DFT results

crystal; space group; theory; enthalpy of formation [eV/atom]
Mg2SiGeO6; C2/m; PBEsol; -2.44